Simulation summary

BaLaPt2Si2 [P2_1, no. 4] by DFT (r2SCAN) → E_f -1.13 eV per atom
sulvanite-type Cu3VSe4 by DFT (r2SCAN) → electronic contribution to the dielectric constant 8.02
RaBa3O4 [Pm-3m] by r2SCAN, of the electrons alone, at long wavelengths → refractive index (RI) 1.973, linear birefringence 0.000
KCl3 [Pa-3, no. 205] by r2SCAN+rVV10 → volume per atom 28.0 A^3/atom
CsNb2S4 [P-6m2, no. 187] by DFT (r2SCAN) → E_f -1.45 eV per atom
Cs2LiCoH6 [P-3m1, no. 164] by DFT (r2SCAN) → magnetic moment per atom 0.00 Bohr magnetons per atom
BAs incorporating 10% BP and 10^19.2 beryllium atoms per cm³, grown at 725 °C with anion share 1 under a hydrogen pressure of 10^−3.5 bar and subsequently heat-treated at 575 °C by VASP (PBEsol with hybrid band edges) → log₁₀ of the valence-band hole concentration in cm⁻³ 19.20, supersaturation of the dopant 0.270 eV
Li4IrRe3O8F16 [Pmm2, no. 25] by r2SCAN+rVV10 (remark: the magnetic order is undecided) → largest atom-resolved magnetic moment 0.52 μB, volume magnetization μ_0M 0.06 T, E(lowest non-FM order) − E(FM) -1 meV per magnetic atom
Zr11Te8 [P2/m, no. 10], (101) slab by r2SCAN+rVV10 → γ_surf 0.41 J/m^2
K2ThC6 [C2/c, no. 15], (11-1) slab by r2SCAN+rVV10 → γ_surf 0.33 J/m^2
NaPd3H [Pm-3m, no. 221] by r2SCAN+rVV10 → E_f -0.12 eV per atom
NaYTiO4 [Pnma, no. 62] by DFT (r2SCAN) → ρ 3.74 g/cm^3, atomization energy per atom 6.30 eV per atom